DFT results

| Compound | Space group | measured | Functional | Result |
|---|---|---|---|---|
| MnS | R-3m | MnS (α, Fm-3m): ordered moment = 5 μB (for Mn, 4.2 K) | DFT (LDA) | maximum site-projected spin moment 4.120 μ_B |
| In | I4/mmm | - | DFT (LDA) | density of states within about 0.4 eV of the Fermi energy 0.444 states/eV per atom |